We ran optB88-vdW on NbMo2WSe8 [Pmm2] (remark: doubtful: it includes the strain energy of another functional's geometry) and found that its excess enthalpy over a mechanical mixture of Pmm2 NbW3Se8 and Pmm2 NbMo3Se8 is -0.752 meV atom⁻¹.